DFT results

compound; space group; theory; result
BrH4K5; R-3m; r2SCAN+rVV10; "electron mass (in the ab plane) 0.54 m_e; electron mass (along c) 1.2 m_e"
Na3LiPu2S6; C2/m; r²SCAN; "electron mass (at 6° from a) 5.6 m_e; electron mass (along b) 29 m_e; electron mass (at 6° from the normal to the ab plane) 44 m_e"
BaO3Sn2; Cmcm; r²SCAN; "electron mass (along a) 0.13 m_e; electron mass (along b) 0.36 m_e; electron mass (along c) 1.1 m_e"
RbCa2PuCl8; P2/m; r2SCAN+rVV10; electron mass (at 18° from the normal to the ab plane) 12 m_e
Ag2S6Sc2U; C2/m; r²SCAN; "electron mass (at 17° from [101]) 14 m_e; electron mass (along b) 23 m_e; electron mass (at 19° from [10−1]) 26 m_e"
Cs2AgNbSe4; Fddd; r2SCAN+rVV10; "electron mass (along a) 1.9 m_e; electron mass (along b) 4.2 m_e; electron mass (along c) 6.3 m_e"
Ge2KO6Y; C2/c; r²SCAN; "electron mass (at 6° from the normal to the ab plane) 0.40 m_e; electron mass (at 6° from a) 0.51 m_e; electron mass (along b) 0.58 m_e"
ILi2O6Tl; R3; r²SCAN; "electron mass (in the ab plane) 0.51 m_e; electron mass (along c) 0.40 m_e"
CH3Cl3Te; P2_1/c; r2SCAN+rVV10; "electron mass (at 9° from a) 0.76 m_e; electron mass (along b) 1.4 m_e; electron mass (at 9° from the normal to the ab plane) 3.3 m_e"
HoNa2S4Y; P2/m; r²SCAN; "electron mass (at 5° from the normal to the ab plane) 0.76 m_e; electron mass (across that direction) 0.52 m_e"
C5H8N4O2; Pca21; r2SCAN+rVV10; "electron mass (along c) 6.3 m_e; electron mass (along a) 16 m_e"
NaAuF4 (sodium tetrafluoroaurate); I4/mcm; r²SCAN; "electron mass (in the ab plane) 5.6 m_e; electron mass (along c) 1.4 m_e"
K2AgF4; P21/c; r²SCAN; electron mass (across that direction) 12 m_e
F4PmRb; Pnma; r²SCAN; "electron mass (along b) 0.52 m_e; electron mass (along a) 0.63 m_e; electron mass (along c) 0.83 m_e"
Ba4Cd3S10Tb2; Cmc2_1; r2SCAN+rVV10; "electron mass (along a) 0.31 m_e; electron mass (along c) 0.57 m_e; electron mass (along b) 1.2 m_e"
Fe2MoP12; Pbcn; r²SCAN; "electron mass (along b) 0.44 m_e; electron mass (along c) 0.63 m_e; electron mass (along a) 1.5 m_e"
As2Ba3Pd; Pnma; r2SCAN+rVV10; "electron mass (along b) 0.43 m_e; electron mass (along c) 0.45 m_e; electron mass (along a) 1.4 m_e"
BaVAs2O8; P21/c; r2SCAN+U; "electron mass (at 6° from [101]) 20 m_e; electron mass (along b) 32 m_e"
Ba2MoO8W; I-4; r²SCAN; "electron mass (in the ab plane) 3.5 m_e; electron mass (along c) 11 m_e"
Ca7CrN6; Pbcn; r²SCAN; "electron mass (along c) 2.3 m_e; electron mass (along a) 3.1 m_e; electron mass (along b) 5.2 m_e"
BiFrO8Se2; R-3; r²SCAN; "electron mass (in the ab plane) 0.57 m_e; electron mass (along c) 1.1 m_e"
Na2HfI6; R-3; r2SCAN+rVV10; "electron mass (in the ab plane) 1.8 m_e; electron mass (along c) 11 m_e"
BiTeI; P63mc; r2SCAN+rVV10; "electron mass (in the ab plane) 0.30 m_e; electron mass (along c) 1.1 m_e"
LiRb3Se8U3; R-3m; r2SCAN+rVV10; electron mass (in the ab plane) 3.3 m_e